{"compound": "Mn5MoTa6", "space_group": "Cmmm, no. 65", "method": "r²SCAN", "imaginary dielectric function ε2 (interband only) at 3 eV": 28, "imaginary dielectric function ε2 (interband only) at 5 eV": 17}
{"compound": "Zn4Zr3", "space_group": "I4/mmm, no. 139", "method": "r²SCAN", "imaginary dielectric function ε2 (interband only) at 3 eV": 17, "imaginary dielectric function ε2 (interband only) at 5 eV": 9.0}
{"compound": "LuCu4Al8", "space_group": "I4/mmm", "method": "r²SCAN", "imaginary dielectric function ε2 (interband only) at 0.5 eV": 81, "imaginary dielectric function ε2 (interband only) at 0.75 eV": 78, "imaginary dielectric function ε2 (interband only) at 1 eV": 59, "imaginary dielectric function ε2 (interband only) at 1.25 eV": 52, "imaginary dielectric function ε2 (interband only) at 1.5 eV": 42, "imaginary dielectric function ε2 (interband only) at 2 eV": 34}
{"compound": "Pd3AuZn4", "space_group": "P4/mmm", "method": "r²SCAN", "imaginary dielectric function ε2 (interband only) at 0.5 eV": 94, "imaginary dielectric function ε2 (interband only) at 0.75 eV": 38, "imaginary dielectric function ε2 (interband only) at 1 eV": 20, "imaginary dielectric function ε2 (interband only) at 1.25 eV": 9.5, "imaginary dielectric function ε2 (interband only) at 1.5 eV": 7.5, "imaginary dielectric function ε2 (interband only) at 2 eV": 5.9}
{"compound": "CuPdBa2", "space_group": "R3m, no. 160", "method": "r2SCAN+rVV10", "imaginary dielectric function ε2 (interband only) at 3 eV": 6.3, "imaginary dielectric function ε2 (interband only) at 5 eV": 2.7}
{"compound": "Zn2PdSc3", "space_group": "P-3m1, no. 164", "method": "r²SCAN", "imaginary dielectric function ε2 (interband only) at 3 eV": 9.3, "imaginary dielectric function ε2 (interband only) at 5 eV": 9.3}
{"compound": "AlPd3Ba3", "space_group": "Cmcm, no. 63", "method": "r²SCAN", "imaginary dielectric function ε2 (interband only) at 0.5 eV": 81, "imaginary dielectric function ε2 (interband only) at 0.75 eV": 42, "imaginary dielectric function ε2 (interband only) at 1 eV": 31, "imaginary dielectric function ε2 (interband only) at 1.25 eV": 20, "imaginary dielectric function ε2 (interband only) at 1.5 eV": 16, "imaginary dielectric function ε2 (interband only) at 2 eV": 10}
{"compound": "FeCaB", "space_group": "P4/nmm, no. 129", "method": "r2SCAN+rVV10", "imaginary dielectric function ε2 (interband only) at 3 eV": 6.2, "imaginary dielectric function ε2 (interband only) at 5 eV": 4.8}
{"compound": "AlCa2Ba", "space_group": "P4mm, no. 99", "method": "r²SCAN", "imaginary dielectric function ε2 (interband only) at 0.5 eV": 67, "imaginary dielectric function ε2 (interband only) at 0.75 eV": 69, "imaginary dielectric function ε2 (interband only) at 1 eV": 37, "imaginary dielectric function ε2 (interband only) at 1.25 eV": 19, "imaginary dielectric function ε2 (interband only) at 1.5 eV": 15, "imaginary dielectric function ε2 (interband only) at 2 eV": 6.7}
{"compound": "In2ZnMg4Sr", "space_group": "R-3m, no. 166", "method": "r²SCAN", "imaginary dielectric function ε2 (interband only) at 0.5 eV": 70, "imaginary dielectric function ε2 (interband only) at 0.75 eV": 59, "imaginary dielectric function ε2 (interband only) at 1 eV": 61, "imaginary dielectric function ε2 (interband only) at 1.25 eV": 60, "imaginary dielectric function ε2 (interband only) at 1.5 eV": 51, "imaginary dielectric function ε2 (interband only) at 2 eV": 28}
{"compound": "Al3Au6Sr2", "space_group": "R-3c, no. 167", "method": "r²SCAN", "imaginary dielectric function ε2 (interband only) at 3 eV": 9.4, "imaginary dielectric function ε2 (interband only) at 5 eV": 5.1}
{"compound": "SnIrTa6", "space_group": "Pm-3, no. 200", "method": "r²SCAN", "imaginary dielectric function ε2 (interband only) at 3 eV": 19, "imaginary dielectric function ε2 (interband only) at 5 eV": 12}
{"compound": "HfTi2AlN", "space_group": "Cmcm", "method": "r²SCAN", "imaginary dielectric function ε2 (interband only) at 3 eV": 14, "imaginary dielectric function ε2 (interband only) at 5 eV": 7.7}
{"compound": "Zn4Mg5Sr2", "space_group": "C2/m, no. 12", "method": "r²SCAN", "imaginary dielectric function ε2 (interband only) at 3 eV": 7.1, "imaginary dielectric function ε2 (interband only) at 5 eV": 2.4}
{"compound": "PtPd3Y4", "space_group": "Pmm2, no. 25", "method": "r²SCAN", "imaginary dielectric function ε2 (interband only) at 3 eV": 9.6, "imaginary dielectric function ε2 (interband only) at 5 eV": 7.1}
{"compound": "Ga4In5Ag", "space_group": "P4/mmm, no. 123", "method": "r²SCAN", "imaginary dielectric function ε2 (interband only) at 3 eV": 4.9, "imaginary dielectric function ε2 (interband only) at 5 eV": 1.3}
{"compound": "MnCo2AuN", "space_group": "P4/mmm", "method": "r²SCAN", "imaginary dielectric function ε2 (interband only) at 0.5 eV": 24, "imaginary dielectric function ε2 (interband only) at 0.75 eV": 23, "imaginary dielectric function ε2 (interband only) at 1 eV": 17, "imaginary dielectric function ε2 (interband only) at 1.25 eV": 21, "imaginary dielectric function ε2 (interband only) at 1.5 eV": 21, "imaginary dielectric function ε2 (interband only) at 2 eV": 20}
{"compound": "TiTeS", "space_group": "P3m1, no. 156", "method": "r2SCAN+rVV10", "imaginary dielectric function ε2 (interband only) at 3 eV": 7.2, "imaginary dielectric function ε2 (interband only) at 5 eV": 6.1}
{"compound": "CuCo3Pd2Se8", "space_group": "R3m", "method": "r²SCAN", "imaginary dielectric function ε2 (interband only) at 3 eV": 12, "imaginary dielectric function ε2 (interband only) at 5 eV": 4.3}
{"compound": "CoFeZr2", "space_group": "P4/mmm, no. 123", "method": "r²SCAN", "imaginary dielectric function ε2 (interband only) at 0.5 eV": 35, "imaginary dielectric function ε2 (interband only) at 0.75 eV": 17, "imaginary dielectric function ε2 (interband only) at 1 eV": 14, "imaginary dielectric function ε2 (interband only) at 1.25 eV": 15, "imaginary dielectric function ε2 (interband only) at 1.5 eV": 19, "imaginary dielectric function ε2 (interband only) at 2 eV": 23}
{"compound": "RhLi4H5", "space_group": "I4/mmm, no. 139", "method": "r²SCAN", "imaginary dielectric function ε2 (interband only) at 0.5 eV": 8.5, "imaginary dielectric function ε2 (interband only) at 0.75 eV": 11, "imaginary dielectric function ε2 (interband only) at 1 eV": 8.0, "imaginary dielectric function ε2 (interband only) at 1.25 eV": 4.9, "imaginary dielectric function ε2 (interband only) at 1.5 eV": 3.9, "imaginary dielectric function ε2 (interband only) at 2 eV": 2.0}
{"compound": "Pd2Sc3Si3", "space_group": "Cmcm, no. 63", "method": "r²SCAN", "imaginary dielectric function ε2 (interband only) at 3 eV": 11, "imaginary dielectric function ε2 (interband only) at 5 eV": 9.3}
{"compound": "Sc2BiS", "space_group": "R-3m", "method": "r²SCAN", "imaginary dielectric function ε2 (interband only) at 3 eV": 9.9, "imaginary dielectric function ε2 (interband only) at 5 eV": 8.4}
{"compound": "Nb2Cu", "space_group": "P4/nmm", "method": "r²SCAN", "imaginary dielectric function ε2 (interband only) at 0.5 eV": 52, "imaginary dielectric function ε2 (interband only) at 0.75 eV": 45, "imaginary dielectric function ε2 (interband only) at 1 eV": 45, "imaginary dielectric function ε2 (interband only) at 1.25 eV": 32, "imaginary dielectric function ε2 (interband only) at 1.5 eV": 39, "imaginary dielectric function ε2 (interband only) at 2 eV": 28}